1. 3R-indium monoselenide, B_Se center, substitutional site 3a, coordination number 3 with In ligands, mean bond length at the site 2.65 Å: DD-RSH-CAM (-/0) level relative to the valence band maximum 0.48 eV, (-/0) level's depth below the conduction band minimum 0.96 eV
2. ZrO2 [Pca21], Ga on Zr's site: r²SCAN with HSE06 band edges (remark: may be too deep; the host's gap may be too narrow; the carriers probably lie mostly on the host's atoms; this method missed its lab check) (-/+) level relative to the valence band maximum 1.09 eV, (-/+) level's depth below the conduction band minimum 4.41 eV
3. P-doped puckered SnS monolayer, P on the S sublattice, free-standing: rev-vdW-DF2 (remark: such values missed their lab check) (0/+) level relative to the valence band maximum 0.28 eV, (0/+) level's depth below the conduction band minimum 1.22 eV, position of the +1/0 defect transition level relative to E_vac -4.51 eV, (-/0) level relative to the valence band maximum 0.41 eV, (-/0) level's depth below the conduction band minimum 1.10 eV, position of the 0/-1 defect transition level relative to E_vac -4.38 eV
4. wurtzite aluminum nitride [P63mc, hexagonal], H_i center, lowest-energy configuration for each charge state: DD-r²SCAN (remark: not checked against measurements) (-/+) level relative to the valence band maximum 3.72 eV, dε(+1/-1)/dP, referenced to the VBM -4 meV/GPa, pressure derivative of the (+1/-1) level depth below the conduction-band minimum 48 meV/GPa
5. rutile GeO2 [P42/mnm], F on O's site next to a vacancy of O, in its lowest form at each charge: DD-r²SCAN (remark: not checked against measurements) (0/+) level relative to the valence band maximum 4.58 eV, dε(+1/0)/dP, referenced to the VBM 33 meV/GPa, pressure derivative of the (+1/0) level depth below the conduction-band minimum 19 meV/GPa
6. substitutional defect Pd_Te in an unsupported 2H-MoTe2 sheet one monolayer thick: r²SCAN+rVV10 (remark: such values missed their lab check) (-/0) level relative to the valence band maximum 1.11 eV, (-/0) level's depth below the conduction band minimum 0.06 eV, position of the 0/-1 defect transition level relative to E_vac -3.96 eV, (2-/-) level relative to the valence band maximum 1.72 eV, (2-/-) level's depth below the conduction band minimum -0.55 eV, position of the -1/-2 defect transition level relative to E_vac -3.36 eV
7. substitutional defect Sc_W in an unsupported 2H-WS2 sheet one monolayer thick: DFT-HSE06 (remark: such values missed their lab check) (2-/-) level relative to the valence band maximum 2.11 eV, (2-/-) level's depth below the conduction band minimum 0.25 eV, position of the -1/-2 defect transition level relative to E_vac -4.00 eV
8. hafnon (hafnium silicate), Mo_i center: G0W0 from r²SCAN + r²SCAN relaxation energies (remark: a lower state may be missing; less sure for a partly filled d or f shell; the host's gap may be too narrow; not converged with the cell's size; not checked against measurements) (0/+) level relative to the valence band maximum 5.42 eV, (2-/0) level relative to the valence band maximum 6.18 eV, (4-/2-) level relative to the valence band maximum 6.92 eV
9. oxygen interstitial (O_i) in a-InGaZnO4 quenched at a rate of 270 K/ps, averaged over sites: DFT-r2SCAN (remark: a learned potential made the glass; not checked against measurements, and a related check on crystals missed) (2-/0) level relative to the valence band maximum 0.47 eV
10. 2H-molybdenum diselenide, In_Mo center: r²SCAN+rVV10 with HSE06 band edges (remark: not converged with the cell's size; a charge may not be stable; this method missed its lab check) (0/+) level relative to the valence band maximum 0.03 eV, (0/+) level's depth below the conduction band minimum 1.36 eV
11. HZO [P21, monoclinic], P_Hf center, chemically ordered alloy: DFT-HSE06 (remark: the host's gap may be too narrow; this method missed its lab check) (-/+) level relative to the valence band maximum 3.37 eV, (-/+) level's depth below the conduction band minimum 2.38 eV
12. alpha-Al2O3 [R-3c], interstitial As: r²SCAN with HSE06 band edges (remark: a lower state may be missing; an unsure finite-size correction; the host's gap may be too narrow) (+/3+) level relative to the valence band maximum 4.30 eV, (+/3+) level's depth below the conduction band minimum 3.81 eV
13. monoclinic hafnia [P21/c, monoclinic], N_O–Li_i pair, lowest-energy configuration for each charge state: DFT-HSE06 (remark: the pair may not be bound; not checked against measurements) (2+/3+) level relative to the valence band maximum 1.40 eV, dε(+3/+2)/dP, referenced to the VBM -2 meV/GPa, pressure derivative of the (+3/+2) level depth below the conduction-band minimum 2 meV/GPa
14. Sb adatom on freestanding monolayer 1T-HfSe2: rev-vdW-DF2 (remark: such values missed their lab check) (+/2+) level relative to the valence band maximum -0.32 eV, (+/2+) level's depth below the conduction band minimum 0.89 eV, position of the +2/+1 defect transition level relative to E_vac -6.01 eV
15. boron carbide [Cm, monoclinic], F_i center: r²SCAN with HSE06 band edges (remark: a lower state may be missing; the host's gap may be too narrow) (-/+) level relative to the valence band maximum 2.96 eV, (-/+) level's depth below the conduction band minimum 0.83 eV
16. rutile (titanium dioxide), Er_Ti center: DD-RSH-CAM (remark: this method missed its lab check; 4f levels left out) (-/+) level relative to the valence band maximum 0.93 eV, (-/+) level's depth below the conduction band minimum 3.15 eV
17. free-standing hexagonal BN monolayer with one B atom replaced by Be: dielectric-dependent range-separated hybrid r²SCAN (remark: depends on the cell's size; such values missed their lab check) (0/+) level relative to the valence band maximum 0.37 eV, position of the +1/0 defect transition level relative to E_vac -7.48 eV
18. LiNbO3-type lithium tantalate, As_i center: DD-RSH-CAM (remark: a lower state may be missing; an unsure finite-size correction; the guest may have taken a host atom's site; this method missed its lab check) (3+/5+) level relative to the valence band maximum 3.68 eV, (3+/5+) level's depth below the conduction band minimum 2.94 eV
19. Al7BN8 [Cm, monoclinic], Sb_Al center, ordered compound, not a random alloy, Wyckoff site 4b, 4 × N at d_avg = 1.90 Å: DD-RSH-CAM (remark: a charge may not be stable) (+/2+) level relative to the valence band maximum 3.38 eV, (+/2+) level's depth below the conduction band minimum 2.54 eV, (0/+) level relative to the valence band maximum 3.41 eV, (0/+) level's depth below the conduction band minimum 2.51 eV
20. fluorite calcium fluoride, V_Ca–V_F pair, lowest-energy configuration for each charge state: DD-r²SCAN (remark: not checked against measurements) (-/0) level relative to the valence band maximum 3.58 eV, dε(0/-1)/dP, referenced to the VBM 26 meV/GPa, pressure derivative of the (0/-1) level depth below the conduction-band minimum 45 meV/GPa
21. Sn_W–V_Se complex in free-standing monolayer 2H-WSe2: DFT-HSE06 (remark: such values missed their lab check) (0/+) level relative to the valence band maximum 0.13 eV, (0/+) level's depth below the conduction band minimum 1.94 eV, position of the +1/0 defect transition level relative to E_vac -5.34 eV, (-/0) level relative to the valence band maximum 1.00 eV, (-/0) level's depth below the conduction band minimum 1.07 eV, position of the 0/-1 defect transition level relative to E_vac -4.47 eV
22. beta-silicon nitride, P_Si center: DFT-HSE06 (remark: the host's gap may be too narrow; this method missed its lab check) (-/+) level relative to the valence band maximum 4.02 eV, (-/+) level's depth below the conduction band minimum 1.75 eV, (3-/-) level relative to the valence band maximum 4.98 eV, (3-/-) level's depth below the conduction band minimum 0.79 eV
23. GaSe (monolayer, freestanding) with OH in place of one selenium atom: dielectric-dependent range-separated hybrid r²SCAN (remark: such values missed their lab check) (0/+) level relative to the valence band maximum 1.98 eV, (0/+) level's depth below the conduction band minimum 1.76 eV, position of the +1/0 defect transition level relative to E_vac -4.82 eV, (-/0) level relative to the valence band maximum 2.39 eV, (-/0) level's depth below the conduction band minimum 1.35 eV, position of the 0/-1 defect transition level relative to E_vac -4.40 eV
24. CuAu-I ordered GaInAs2, V_As–H_i pair, ordered phase of the alloy, minimum-energy defect configuration at each q: DFT-r2SCAN (remark: not checked against measurements) (0/2+) level relative to the valence band maximum 0.10 eV, dε(+2/0)/dP, referenced to the VBM -58 meV/GPa, pressure derivative of the (+2/0) level depth below the conduction-band minimum 154 meV/GPa
25. wurtzite ZnO [P63mc], Pt on Zn's site: DD-RSH-CAM (remark: spin-orbit coupling matters here, and is left out; less sure for a partly filled d or f shell; the host's gap may be too wide) (2+/3+) level relative to the valence band maximum 0.43 eV, (2+/3+) level's depth below the conduction band minimum 3.51 eV, (+/2+) level relative to the valence band maximum 1.63 eV, (+/2+) level's depth below the conduction band minimum 2.31 eV, (0/+) level relative to the valence band maximum 2.80 eV, (0/+) level's depth below the conduction band minimum 1.14 eV
26. α-quartz silica, As_Si–V_O pair, net magnetization 0 μB (q = +1), 1 μB (q = 0), metastable geometry for q = 0: DD-r²SCAN (0/+) level relative to the valence band maximum 6.79 eV, (0/+) level's depth below the conduction band minimum 3.79 eV
27. free-standing 1T-SnS2 monolayer with an Co interstitial inside the layer: dielectric-dependent range-separated hybrid r²SCAN (remark: the same atoms are lower as another defect; such values missed their lab check) (-/0) level relative to the valence band maximum 3.29 eV, (-/0) level's depth below the conduction band minimum 0.29 eV, position of the 0/-1 defect transition level relative to E_vac -4.73 eV
28. C-doped puckered SnSe monolayer, C on the Se sublattice, free-standing: r²SCAN+rVV10 + SOC (remark: one charge is never the lowest in HSE06 (negative U); such values missed their lab check) (-/0) level relative to the valence band maximum 0.57 eV, (-/0) level's depth below the conduction band minimum 0.73 eV, position of the 0/-1 defect transition level relative to E_vac -4.07 eV
29. alpha-tin monoxide [P4/nmm, tetragonal], Sc_Sn center: r²SCAN+rVV10 with HSE06 band edges + a hydrogenic model with r²SCAN's band mass (remark: an unsure finite-size correction; less sure for a partly filled d or f shell; this method missed its lab check) (0/+) level relative to the valence band maximum 0.26 eV, (0/+) level's depth below the conduction band minimum 0.01 eV
30. 3C-silicon carbide, Mg_C center: r²SCAN with HSE06 band edges (0/+) level relative to the valence band maximum 1.94 eV, (0/+) level's depth below the conduction band minimum 0.28 eV
31. substitutional defect Co_Mo in an unsupported 2H-MoS2 sheet one monolayer thick: rev-vdW-DF2 (remark: such values missed their lab check) (+/2+) level relative to the valence band maximum -0.52 eV, (+/2+) level's depth below the conduction band minimum 2.25 eV, position of the +2/+1 defect transition level relative to E_vac -6.68 eV, (0/+) level relative to the valence band maximum 0.33 eV, (0/+) level's depth below the conduction band minimum 1.40 eV, position of the +1/0 defect transition level relative to E_vac -5.83 eV
32. zinc-blende ZnTe, I_Te center: DD-RSH-CAM (remark: spin-orbit coupling matters here, and is left out; this method missed its lab check) (-/+) level relative to the valence band maximum 2.44 eV, (-/+) level's depth below the conduction band minimum 0.37 eV